First-principles data

Formula; Symmetry; Case; lab value; Functional; Result
hexagonal WO3; P6/mmm; at 8 GPa; -; r2SCAN meta-GGA; enthalpy relative to the P4/ncc phase 117.5 meV atom⁻¹
Ag₂CuSn; Pm; -; -; DFT (PBE); atomic volume 17.9 A^3/atom
Li₆HgCl₈; Fm3̄m; -; -; DFT (PBE); atomic volume 19.3 A^3/atom
Ni5Au3; I4/mmm; -2% biaxial strain in the (110) plane; -; DFT (PBE); total magnetic moment per atom 0.28 Bohr magnetons per atom
zirconium carbide; F4̄3m; lattice fixed to that of SnC; "unstrained ZrC (B1, Fm-3m): Young's modulus 400 GPa; unstrained ZrC (Fm-3m): shear modulus 173 GPa (298 K)"; PET-MAD-S 1.6 (machine-learned potential); "arithmetic mean of the Voigt and Reuss shear moduli 48.03 GPa; modulus of elasticity (Hill average) 131.0 GPa; second-order elastic constant C11 200.3 GPa; second-order elastic constant C12 139.7 GPa; second-order elastic constant C44 65.38 GPa"
KLaCrO₄; I4mm; -; -; DFT (PBE); highest spin moment of any atom 1.570 Bohr magnetons
trichromium silicide; Pm3̄n; -; -; DFT-LDA; lowest optical-branch frequency at the BZ center (negative for an imaginary mode) 219.1 cm-1
Fe₃CdSn; R3m; -; -; DFT (PBE); atomic volume 16.1 A^3/atom